{"formula": "AsPSiZn", "sg": "I2_12_12_1, orthorhombic", "case": "(011) facet", "xc": "r²SCAN+rVV10", "surface energy [J/m²]": 1.07}
{"formula": "AsBeGeP", "sg": "Cc, monoclinic", "case": "(10-1) facet", "xc": "r²SCAN+rVV10", "remark": "may be polar", "surface energy [J/m²]": 1.30}
{"formula": "IO3Rb", "sg": "R3m, rhombohedral", "case": "(01-11) facet", "xc": "r²SCAN+rVV10", "surface energy [J/m²]": 0.50}
{"formula": "BaGa2Se4", "sg": "Cccm, orthorhombic", "case": "(131) facet", "xc": "r²SCAN+rVV10", "surface energy [J/m²]": 0.49}
{"formula": "Co2SiZn", "sg": "P4/mmm, tetragonal", "case": "(103) facet, no spin", "xc": "GGA-PBEsol", "surface energy [J/m²]": 2.16}
{"formula": "P5Rh6Sr2", "sg": "I4/mmm, tetragonal", "case": "(001) facet", "xc": "r²SCAN", "surface energy [J/m²]": 0.77}
{"formula": "defect chalcopyrite In2Se4Zn", "case": "(110) facet", "xc": "r²SCAN+rVV10", "remark": "may be polar", "surface energy [J/m²]": 0.69}
{"formula": "Cu2Se2SnTe2Zn", "sg": "P1, triclinic", "case": "(001) facet", "xc": "r²SCAN+rVV10", "surface energy [J/m²]": 0.52}
{"formula": "Li2O6TeZr", "sg": "R3, rhombohedral", "case": "(01-15) facet", "xc": "r²SCAN", "surface energy [J/m²]": 1.42}
{"formula": "MgS5Zn4", "sg": "I-4, tetragonal", "case": "(310) facet", "xc": "r²SCAN", "surface energy [J/m²]": 0.69}
{"formula": "Ag3Cu2", "sg": "P4/nmm, tetragonal", "case": "(110) facet", "xc": "r²SCAN", "surface energy [J/m²]": 1.17}
{"formula": "Ge2Mn6SmSn4", "sg": "P6/mmm, hexagonal", "case": "(0001) facet", "xc": "r²SCAN", "surface energy [J/m²]": 0.85}
{"formula": "Re2V13", "sg": "P-1, triclinic", "case": "(101) facet", "xc": "r²SCAN", "surface energy [J/m²]": 2.97}
{"formula": "B2LuMn3", "sg": "P6/mmm, hexagonal", "case": "(21-30) facet", "xc": "r²SCAN", "surface energy [J/m²]": 2.30}
{"formula": "hcp Ti", "case": "(0001) facet", "xc": "r²SCAN", "surface energy [J/m²]": 2.20, "experiment": "Ti (P63/mmc): mean surface energy = 1.7 J/m²"}
{"formula": "CuGe4Zr2", "sg": "Cmcm, orthorhombic", "case": "(151) facet", "xc": "r²SCAN+rVV10", "surface energy [J/m²]": 1.76}
{"formula": "InSTe", "sg": "P2_1/c, monoclinic", "case": "(11-1) facet", "xc": "r²SCAN+rVV10", "surface energy [J/m²]": 0.34}
{"formula": "Ce3GeO8", "sg": "I-42m", "case": "(213) surface", "xc": "r²SCAN", "surface energy [J/m²]": 1.12}
{"formula": "SrZn5", "sg": "P6/mmm", "case": "(11-20) surface", "xc": "r²SCAN", "surface energy [J/m²]": 0.93}
{"formula": "La6MoO12", "sg": "R-3", "case": "(21-31) surface", "xc": "r²SCAN+rVV10", "surface energy [J/m²]": 0.82}
{"formula": "AlInO4Zn", "sg": "Cmcm, orthorhombic", "case": "(112) facet", "xc": "r²SCAN", "surface energy [J/m²]": 1.19}
{"formula": "Mo3N2", "sg": "C2/m, monoclinic", "case": "(131) facet", "xc": "r²SCAN", "surface energy [J/m²]": 2.23}
{"formula": "Br3CaIn", "sg": "Cmcm, orthorhombic", "case": "(041) facet", "xc": "r²SCAN", "surface energy [J/m²]": 0.15}
{"formula": "MoBe3", "sg": "R-3m", "case": "(0001) surface", "xc": "r²SCAN", "surface energy [J/m²]": 2.55}
{"formula": "Ag4STe5", "sg": "Pmmn, orthorhombic", "case": "(201) facet", "xc": "r²SCAN", "surface energy [J/m²]": 0.22}
{"formula": "SnTe4Y2", "sg": "C2/m, monoclinic", "case": "(100) facet", "xc": "r²SCAN+rVV10", "remark": "may be polar", "surface energy [J/m²]": 0.53}
{"formula": "AgBi3O6", "sg": "P2/m, monoclinic", "case": "(101) facet", "xc": "r²SCAN", "surface energy [J/m²]": 0.41}
{"formula": "CrF6Mo", "sg": "R-3, rhombohedral", "case": "(01-12) facet", "xc": "r²SCAN+U", "surface energy [J/m²]": 0.94}
{"formula": "AgSbTe", "sg": "C2/m, monoclinic", "case": "(201) facet", "xc": "r²SCAN", "surface energy [J/m²]": 0.21}
{"formula": "Cu4Sr3Zn4", "sg": "Immm, orthorhombic", "case": "(100) facet", "xc": "r²SCAN", "surface energy [J/m²]": 0.84}
{"formula": "As4BeCdGe2", "sg": "I-4, tetragonal", "case": "(110) facet", "xc": "r²SCAN+rVV10", "surface energy [J/m²]": 0.82}
{"formula": "Pd5Te6", "sg": "C2/m", "case": "(11-1) surface", "xc": "r²SCAN+rVV10", "surface energy [J/m²]": 0.52}